* Mg2Cu3Zn (space group P63/mmc): phonons alone in r2SCAN, at 300 K electron mean free path λ at 300 K (r2SCAN, with any SOC correction) 14.3 nm, ρ_ph(300 K) 8.40 μΩ cm
* Sr2Pb(0001) (space group P63/mmc): r²SCAN ionisation energy 2.3 eV
* Bi2ZnO6 (space group P42/mnm): HSE06 theoretical energy gap 0.7 eV [expt.: optical gap = 1.7 eV (diffuse reflectance)]
* TiSnS4 (space group P-3m1): r2SCAN+rVV10 theoretical energy gap 0.7 eV
* Gd3BiTi4O14 (space group P21): r2SCAN+U modulus of rigidity (G) 78 GPa, modulus of elasticity in tension 200 GPa
* WNiB2 (space group C2/m): r²SCAN modulus of rigidity (G) 162 GPa, modulus of elasticity in tension 412 GPa
* bismuth oxytelluride (space group I4/mmm), gap: HSE06, wavelength: 365, period: 100, width: 30, height: 150: an index that was given by hand (remark: with an index that was given by hand) wire-grid polarizer extinction ratio at 365 nm 63.1 dB, pass-axis transmittance of the wire grid at 365 nm 58 %, film n at 365 nm 3.95, extinction coefficient k of the film at 365 nm 2.47
* Zr3SnO8 (space group P-43m): r²SCAN volume per atom 11 A^3/atom
* Mo3Si4 (space group I4/mmm): r²SCAN density 6.94 g cm⁻³, energy relative to competing phases 34 meV per atom, crystal binding energy relative to isolated atoms 5.48 eV per atom, density of states at the Fermi level 0.24 per eV per atom
* InNb2O4F2 (space group I41/amd): r²SCAN volume per atom 16 A^3/atom
* YNbN2 (space group I41/amd): r²SCAN net magnetic moment μ 0.0 μB/atom
* PdAuAl2 (space group Fm-3m): r²SCAN modulus of rigidity (G) 41 GPa, modulus of elasticity in tension 115 GPa